Calculated properties

SOGGA run on GaPd₂Ba (R3̄m) finished: theoretical E_g = 0.00 eV
DFT-HSE06 run on ZnRh₂Y₂ (100) surface (Immm), 10.2 Å film finished: theoretical E_g = 0.00 eV
DFT-PBEsol run on MgYCu (P-62m) finished: theoretical E_g = 0.00 eV
DFT-PBEsol run on Y₄N₂STe₂ (010) surface (C2/m), 7.9 Å film finished: theoretical E_g = 1.26 eV
DFT (LDA) run on AgAu₂Nb (P4/mmm) finished: theoretical E_g = 0.00 eV
DFT-PBEsol run on USb (Fm-3m), (001) surface, 18.3 Å film finished: theoretical E_g = 0.00 eV [experiment: bulk USb (NaCl type, Fm-3m): band gap 0 eV (metallic, no gap)]
DFT-HSE06 run on Al₅Sc₄Ba (101) surface (P4/mmm), 13.6 Å film finished: theoretical E_g = 0.00 eV
DFT-HSE06 run on Mn₃VTe₈ (R3̄m), sheet, 1 layer finished: theoretical E_g = 0.00 eV
DFT-HSE06 run on Mg₂BN₂Br, (010) film, about 10 Å thick finished: theoretical E_g = 3.48 eV
HISS run on Ga₂ZnPdSr (100) surface (I4̄m2), 8.7 Å film finished: theoretical E_g = 0.00 eV
DFT-r2SCAN run on C16N8H48Br3Cl (P1) finished: theoretical E_g = 5.35 eV
DFT-HSE06 run on MgLaPd2Ge2 (P-3m1), (10-10) surface, 7.5 Å film finished: theoretical E_g = 0.00 eV
GAM run on Mg6SSe5 (C2/m), (010) surface, 17.2 Å film finished: theoretical E_g = 1.15 eV
HSE12s run on Sc₅S₂ (001) surface (C2/c), 6.2 Å film finished: theoretical E_g = 0.00 eV
DFT (LDA) run on Pb₅Se₄Te (100) surface (I4/mmm), 8.7 Å film finished: theoretical E_g = 0.77 eV
r²SCAN+SOC run on Y₃Si (010) surface (Pnma), 13.6 Å film finished: theoretical E_g = 0.00 eV
HSEsol run on Ni₃CoFe₂ (112̄0) surface (P3̄m1), 4.9 Å film finished: theoretical E_g = 0.00 eV
HISS run on Mo₃S₂Se₄ (Cm) finished: theoretical E_g = 1.47 eV
DFT-HSE06 run on Hf₂MgC (R3̄m) finished: theoretical E_g = 0.00 eV
HISS run on KMnSbI6 (P312), (11-20) surface, 15.1 Å film finished: theoretical E_g = 3.40 eV
PBEsol+DMFT run on FePt4Ni7 (P-1) finished: theoretical E_g = 0.00 eV
DFT-HSE06 run on Ga₂Al₂N₃P (Pm) finished: theoretical E_g = 0.83 eV
r²SCAN+D3(BJ)-ATM run on AlVF₅ (Immm) finished: theoretical E_g = 2.33 eV
DFT-HSE06 run on Au3Ag8, (100) film, about 9 Å thick ({510} on the underlying cubic axes) finished: theoretical E_g = 0.00 eV